Computed values

an extra Co atom in amorphous Nb2O5, mean over cells' lowest sites
functional: r2SCAN+rVV10 on r2SCAN geometries
remark: not checked against measurements; a learned potential made the glass
transition level ε(3+/2+) measured from the VBM: 1.27 eV

bare RuO2(110), ordered monolayer of the sulfonic acid C4H10O3S (R-SO3H → RSO3* + H*, R = butyl, H* on a surface anion), 5.1 molecules per nm², 2 per cell
functional: rev-vdW-DF2
remark: this kind of calculation missed its lab check; r2SCAN+rVV10's magnetism here may be an artefact; not every molecule is bonded to the surface; without spin, though the layer may be magnetic
SAM thickness (uncoated surface's top atom to molecules' top atom, H atoms excluded): 7.3 angstrom

Co (Fm-3m), A step (close-packed, with a square microfacet) on the (111) surface, unreconstructed, one layer high, from the vicinal (557) surface with terraces 12.0 Å wide
functional: DFT-PBEsol
relaxation-induced lowering of the step energy E<sub>step</sub> per repeat unit along the edge: 22 meV
additional missing neighbours per period along the step compared with the terraces (within 2.94 Å): 2
step-edge repeat length: 2.45 angstrom
height difference between adjacent terraces: 2.00 angstrom

gaseous Pt(OH)2(CO)2
functional: ωB97X-D3(BJ)
dipole moment: 4.18 D

clean GaN(10-10), C atom (bonded to 2 F and C, and to N of the surface; one of 2 alike) of intact adsorbed hexafluorobutadiene, adsorption density 1.01 nm⁻²
functional: r2SCAN on r2SCAN+rVV10 geometries
C Bader charge (ground state): 1.50 e
Bader charge of C with the core hole (hole charge included): 0.48 e
Bader electron gain ΔN of the adsorbate in response to core ionization (overestimates the transferred charge): 0.86

zinc-blende gallium monoarsenide, iridium-for-gallium substitution, charge state q = 0
functional: r2SCAN + T-matrix and Boltzmann transport
remark: this method missed its lab check; rough, as its electronic state depends on the k-points; rough, as its distortion may be an artifact of one k-point
phonon thermal conductivity at 300 K and a defect density of 1 × 10¹⁷ cm⁻³: 42.2 W/(m K)
κ<sub>L</sub> at 300 K with 1 × 10¹⁸ defects/cm³: 39.5 W/(m K)
phonon thermal conductivity at 300 K and a defect density of 1 × 10¹⁹ cm⁻³: 30.3 W/(m K)
lattice heat conductivity for 1 × 10²⁰ defects per cubic centimetre at 300 K: 14.7 W/(m K)
lattice thermal conductivity at 300 K for a defect concentration of 1 × 10²¹ cm⁻³: 3.99 W/(m K)

amorphous SiO<sub>2</sub> with 4.1 OH groups/nm², I atom (in GeI2; bonded to Ge; one of 2 alike) of the adsorbed product of the step O-H* + O-GeI3* → (O)2GeI2* + HI (earlier: GeI4 binds at O-H and loses I as HI), adsorption density 0.69 nm⁻²
functional: PBEsol ΔSCF on r2SCAN+rVV10 geometries
remark: its lab check passed, but had no case like this; one small patch, and a learned potential made the glass; the surface is metastable, as it has a lower form; the product may have lower forms
I 3d5/2 binding energy (referenced to the vacuum level of the adsorbate-free surface, calibrated to one measured line): 626.48 eV

bare Ru(0001), band of the symmetric Ru-F stretch of F bonded to three Ru (one mode per cell) at the reacting site before the step WF5* → WF4* + F* (earlier: WF6 dissociates at its bond to F), 1.0 nm² cell
functional: r2SCAN+rVV10
average length of the stretching bonds: 2.245 angstrom
Cartesian interatomic force constant along the bond: 2.3 eV/Å²

reaction AlH(CH3)2* → AlH(CH3)* + CH3* on Al-terminated γ-TiAl(110) precovered with 7.3 Br per nm², slab area 1.37 × 10⁻¹⁴ cm² per cell
functional: optB88-vdW//rev-vdW-DF2
remark: this method puts whole depositions too far uphill; the surface itself rearranges; the layer rearranges into a lower form than its reference; an adsorbed state may be short-lived; the layer has a lower arrangement that the search missed; may include a further rebuilding of the surface
reaction energy with each species adsorbed separately: -0.18 eV

Si-terminated C49-TiSi<sub>2</sub>(021) slab with P in a subsurface interstitial position, axes a < c < b, 1.2 P atoms/nm², most stable site 2.37 to 4.73 Å deep
functional: rev-vdW-DF2
remark: the real surface would probably be partly covered by its own adatoms; metastable, as a structure with a displaced host atom lies over 1 eV lower
height of the phosphorus atom over the uppermost atoms of the pristine surface: -5.54 angstrom
P–Si nearest-neighbour distance: 2.11 angstrom
P–Ti nearest-neighbour distance: 2.18 angstrom
QTAIM charge of P: -1.72 e

substitutional Ta at the Nb site 1.2 Å below the Si-terminated NbSi<sub>2</sub>(10-12) surface
functional: rev-vdW-DF2
Ta–Nb nearest-neighbour distance: 3.18 angstrom

Hf transport along the coincidence interface of Rh(111) with α-Al<sub>2</sub>O<sub>3</sub>(0001), Al-terminated, periodic interface cell with 3:1 surface cells, 30° between the lattices, Al<sub>2</sub>O<sub>3</sub> strain -2.2% × -2.2%
functional: DFT-r2SCAN
remark: this method missed its lab check; an idealized interface; the cell's two interfaces act on each other across the thin layer
energy of the segregated solute minus that at its most stable site in bulk Rh: -1.15 eV

zinc-blende GeSi (No. 216), vacancy on Ge's site, ordered structure, +2 charge state
functional: r2SCAN + T-matrix
remark: not checked against measurements; the real, disordered material conducts heat much less well; a lower structure may have been missed; this charge state may not be the stable one; rough, as an atom is too loosely held to be harmonic; sensitive to a small gap between the defect's levels
lowest resonant phonon-scattering frequency, sharp or broad, from the scattering phase shifts: 2.0 THz

the reaction Si3H8* → SiH3SiHSiH3* + H* on Si-terminated Mo3Si(110) precovered with 17.0 O per nm², 1.35 nm² cell
functional: r2SCAN+rVV10//rev-vdW-DF2
remark: the same calculation in rev-vdW-DF2 missed its lab check on clean surfaces' barriers; the layer has a lower arrangement that the search missed; the saddle has no imaginary mode on a rigid slab; the surface itself rearranges; counts from the reactant's rearranged layer; the top may be too high, as its layer is in a higher form than the reactant's; the search may have missed a lower arrangement of the layer; may include a further rebuilding of the surface
E<sub>a</sub>,app (from the gas-phase reactant): 0.69 eV

amorphous oxide of In and Zn in the atomic ratio 1:5, O atom (bonded to 1 In and 3 Zn at 1.93 to 2.32 Å), undefected host, quenched structure no. 6
functional: DFT-r2SCAN
remark: such values missed their lab check; a learned potential made the glass
¹⁷O quadrupole coupling constant (C_Q): 2.00 MHz
quadrupolar asymmetry: 0.36

α-aluminum(III) oxide, niobium-for-aluminum substitution, μ<sub>tot</sub>(q = +2) = 0 μB, μ<sub>tot</sub>(q = +1) = 1 μB
functional: DFT-HSE06
remark: from an extrapolated curve; such barriers missed their lab check, and real ones can be far lower
classical barrier for electron capture at charge state +2 (configuration-coordinate diagram): 2.43 eV

monoclinic ZrO2 (P21/c), Cl on O's site next to Mg on Zr's site, charge 0, spin 1/2, on the O site with 3 Zr at a mean 2.09 Å, about C1 symmetry, nucleus: Zr with 7 O at 2.05 to 2.33 Å, 2.15 Å from the atom with the most spin
functional: DD-PBE0 on HSE06 geometries
remark: this charge is never the stable one
C<sub>Q</sub>(⁹¹Zr): 26.9 MHz
atomic spin population (Voronoi partitioning): -0.010 electrons

sphalerite-structure GaN:(Li,Si) with 4.17 at.% Li and 8.33 at.% Si relative to all cations, stress-free, Ga<sub>42</sub>Si<sub>4</sub>Li<sub>2</sub>N<sub>48</sub> SQS supercell, one configuration
functional: r2SCAN+rVV10
N effective coordination number: 3.8
mean interatomic distance from N to its bonded neighbors: 1.919 angstrom

amorphous Si<sub>3</sub>N<sub>4</sub> surface terminated with 4.3 NH<sub>2</sub> and 4.3 NH per nm², etch step (*N)2(*NH)SiF + HF(g) + HF(g) → (*N)(*NH)SiF2 + *NH + HF(g) (HF breaking the Si-N back bond (to *N), with a second HF as the proton's relay), at the Si atom initially bonded to one F (1.61 Å) and three N (1.70, 1.78, 1.82 Å), 1.78 Å bond cleaved, 1.16 nm² surface cell
functional: rev-vdW-DF2//r2SCAN+rVV10
remark: not checked against measurements; a better way to the gas may need less; its edge-sharing tetrahedra may be unusually reactive; one patch of a glass that a learned potential made; one site of one small amorphous model; the surface is metastable, as it has a lower form
desorption energy of the gas-phase product: 0.52 eV

Al2O3 on Ge(001), added N atom (bonded to 3 Ge at 1.92 Å; 1.2 Å into the Ge from the interface) at a Ge dangling bond (backed by three Ge) with N in place of the Ge (charge 0; 1.2 Å into the Ge from the interface) in a stack
functional: HSE06 ΔSCF
remark: atoms' shifts narrowly missed their lab check; one small model of the interface
N 1s peak position in binding energy (zero at the Ge VBM, one-point experimental calibration): 397.07 eV

SiGe (F-43m) with V replacing 1.56% of the Ge atoms (3.7×10²⁰ cm⁻³), long-range-ordered alloy, regularly spaced neutral dopants, constrained to the pristine r2SCAN cell, no SO coupling
functional: DFT-r2SCAN
remark: the same calculation in HSE06 missed its lab check
calculated dopant-induced band-gap change ΔE<sub>g</sub> between host-derived band edges: 0.062 eV

low-density non-crystalline InGaZnO<sub>4</sub> (mass density 4.75 g/cm³), In atom (neighbours O at 2.03, 2.08, 2.09 and 2.13 Å; nearest metal Zn at 3.26 Å; 5.42 Å from the defect) at an O vacancy holding one H (charge 0; as H on metal; the missing O was bonded to 2 In, 1 Ga and 1 Zn; nearest metals In at 1.9 Å, In at 2.5 Å, Zn at 2.6 Å, Ga at 2.9 Å and Zn at 3.4 Å)
functional: DFT-r2SCAN
remark: a learned potential made the glass; it may ionize in a larger cell; this form is never the stable one in HSE06
s-projected atomic spin population (PAW sphere): 0.006 electrons
p-orbital spin population in the atom's PAW sphere: 0.001 electrons
d-orbital spin population in the atom's PAW sphere: 0.000 electrons

the reaction CH3CCCCH2* → CH3CC* + CH2C* on Al/Rh-terminated RhAl(110) precovered with 15.8 Al per nm², 1.01 nm² cell
functional: optB88-vdW//rev-vdW-DF2
remark: the same calculation in rev-vdW-DF2 missed its lab check on clean surfaces' barriers; the surface itself rearranges; the clean surface was searched harder than the layer; only an estimate, as no saddle converged
transition-state destabilization relative to the clean surface, both energies referenced to the gas (positive = less stable): -0.21 eV

a-In–Ga–Zn–O with cation ratio In:Ga:Zn = 2:1:3, Zn atom (with a share of the trapped electrons; neighbours O at 1.92, 2.03 and 2.11 Å; nearest metal In at 2.49 Å; 4.28 Å from the defect) at interstitial H (charge -1; as a hydroxyl; nearest metals In at 2.3 Å, In at 2.5 Å, Zn at 2.5 Å, Zn at 2.6 Å and Zn at 2.7 Å)
functional: DFT-r2SCAN
remark: not checked against measurements; a learned potential made the glass; metals trap two of the electrons, and in HSE06 such forms are almost never as stable as charge +1; without the cell's charged background, about 0.2 eV higher per unit of positive charge; with the core hole its sign may differ
initial-state contribution to the Zn 1s binding energy shift from the average over Zn atoms in the defect-free film: 0.68 eV
initial-state Zn 1s core-level binding energy shift relative to the same atom in the defect-free structure: 0.55 eV

amorphous La<sub>2</sub>Si<sub>2</sub>O<sub>7</sub> network, one H2O molecule, at one cell's bottleneck, in a ring of 2 La, 4 Si and 6 O atoms, centred 1.7 Å from the nearest atom of the undisturbed glass, closest contact H to O 1.52 Å
functional: PBE0-D3(BJ) on r2SCAN+rVV10 geometries
remark: not checked against measurements; a learned potential made the glass; for the intact gas, which may also react with the glass; a lower path may be missing; the energy may include a settling of the glass; a lower site may be missing
diffusion activation energy E<sub>D</sub> (maximum along the most favourable pathway through the glass, measured from the most stable site): 1.92 eV

SiH<sub>3</sub>Cl* → SiH<sub>2</sub>Cl* + H* on Ru/Si-terminated CsCl-type RuSi(110) with 13.4 O/nm² preadsorbed, slab area 0.97 × 10⁻¹⁴ cm² per cell
functional: harmonic transition-state theory on rev-vdW-DF2
remark: this method missed its lab check on clean surfaces' barriers; the surface itself rearranges; the layer rearranges into a lower form than its reference; it may split as it lands; the layer has a lower arrangement that the search missed; counts from the reactant's rearranged layer; may include a further rebuilding of the surface; may be too fast, as any rise to the separated fragments isn't counted
lg(k<sub>fwd</sub>/s⁻¹) at 200 °C: -5.5
lg(k<sub>fwd</sub>/s⁻¹) at 300 °C: -2.6
lg(k<sub>fwd</sub>/s⁻¹) at 400 °C: -0.6

CH<sub>3</sub>OH* → CH<sub>3</sub>* + OH* on the Rh(211) surface with 1.7 (Cp) nm⁻² preadsorbed, slab area 1.78 × 10⁻¹⁴ cm² per cell
functional: optB88-vdW//rev-vdW-DF2
remark: not checked against measurements; the search may have missed a lower arrangement of the layer
reaction energy with each species adsorbed separately: -0.87 eV

polar orthorhombic (Pca21) ZrO2 with Zn on 3.12% of the cation sites and compensating vacancies on 1.56% of the O sites, (001) film at +2% biaxial strain, one quasi-random Zr31ZnO63 cell, uniform polarization reversal with oxygen crossing the cation planes, through Pbcm
functional: r2SCAN+rVV10
remark: not checked against measurements
barrier height for polarization switching: 133.8 meV per formula unit
ΔE between final and initial polarization states, E<sub>final</sub> − E<sub>initial</sub>, with dopants kept on their original sites: 0.0 meV per formula unit
spontaneous polarization P<sub>s</sub> (half the switched charge along c): 69.5 μC/cm²

the gas-phase dissociative electron attachment e⁻ + NiH(iPr-amd) → NiH + iPr-amd⁻, iPr-amd: N,N'-diisopropylacetamidinato
functional: r2SCAN-D4//ωB97X-D3(BJ)
remark: not checked against measurements
thermochemical threshold E<sub>th</sub>(0 K): 1.44 eV

monoclinic HfO<sub>2</sub>(001) after amination, bearing bridging NH<sub>2</sub> at 3.8 nm⁻² and bridging OH at 3.8 nm⁻², band of the bend of OH bonded to three Hf (the higher in wavenumber of 2 such; one mode per cell) at the reacting site after the step N-H* + HfCl4 → N-HfCl3* + HCl, computational cell 1.1 nm² in area
functional: r2SCAN+rVV10
remark: not checked against measurements; the product may have lower forms
IR intensity per cell with the field normal to the surface: 0.8 km/mol

carborundum (No. 216), W on Si's site at the C core of the 90° Shockley partial, Burgers vector 1/6⟨112⟩, line along ⟨110⟩, glide plane (111), core structure: glide set, with the double-period reconstruction, one defect per 12.3 Å of line
functional: DFT-r2SCAN
remark: this method missed its lab check in Si
segregation energy to the dislocation with E<sub>F</sub> at VBM + 0.52 eV, sign chosen so that positive means attraction: 1.15 eV
segregation energy to the dislocation with E<sub>F</sub> at VBM + 1.72 eV, sign chosen so that positive means attraction: 2.31 eV

crystalline ZnSe (F-43m) containing 6.25 Br_Se impurities per hundred Se sites (1.4×10²¹ cm⁻³), neutral dopants in a periodic supercell, undoped r2SCAN lattice parameters, without SOC
functional: DFT-r2SCAN
remark: not checked against measurements
M<sub>rms</sub>·V<sub>cell</sub> for dopant scattering of electrons (q = 1.11 Å⁻¹, states 1.25 eV from E<sub>c</sub>): 24 eV Å³